Formula, System, Functional, Remark, Result
"4H-SiC(0001), with one OH on each top Si atom", "surface O atom (bonded to Si, and to Si of the adsorbate; level with the adsorbate-free surface's top heavy atom) beside the adsorbed product of the step O-H* + SiH3(NiPr2) → O-SiH3* + HNiPr2, coverage 1.02 per nm²", r2SCAN on r2SCAN+rVV10 geometries, an idealized termination; the product may have lower forms, "Bader charge on O in the ground state -1.65 e; final-state partial charge on O from Bader analysis, including the charge of the core hole -0.94 e"
alpha-alumina, "germanium–carbon defect pair (Ge_{Al}–C_{Al}), charge state 0", r2SCAN meta-GGA, -, average net Bader charge of 2 oxygen atoms at a distance of 5.7 Å from the defect centre -1.67 e